DFT results

Task: estimate the WC result for δ-AuSn.
Answer: DOS within ~0.2 eV of E_F 0.323 states/eV per atom and average Fermi velocity 11.60 10⁵ m/s

Task: estimate the DFT (PBE) result for Be4ReGa (space group F-43m, cubic).
Answer: DOS within ~0.2 eV of E_F 0.544 states/eV per atom